Calculated properties

Compound  Space group  Theory  Lowest optical phonon at the zone centre (negative if imaginary) [cm⁻¹]
LaBiSc2O6  P-3m1, No. 164  SevenNet-0 (machine-learned potential)  47.60